Simulation summary

Compound	Case	Functional	Remark	Mean length of the stretching bonds [Å]
α-cristobalite SiO2(101) with a single-silanol density of 4.9 nm⁻²	band of the C-C stretch of CH3 bonded to C (mixed with the C-C stretch of CH bonded to two C and Ru; the higher in wavenumber of 2 such; one mode per cell) at the reacting site after the step O-H* + Ru(EtCp)(dmpd) → O-Ru(dmpd)* + EtCpH (dmpd = 2,4-dimethylpentadienyl), cell covering 1.6 square nanometres	rev-vdW-DF2	the product may have lower forms	1.507